First-principles data

diamond-cubic Si [Fd-3m], cobalt interstitial migration, neutral, unpaired electrons: 1 by HSE06 => migration barrier for 3D diffusion 0.19 eV
zincblende BAs [F-43m], fluorine interstitial migration, +1 charge state by r2SCAN (remark: At the lowest form or the saddle a carrier is only weakly bound, and spreads over much of the supercell; The program warned of excitonic_instability at the lowest form or on the highest hop, so an electronic state may not be the lowest) => migration barrier for 3D diffusion 1.92 eV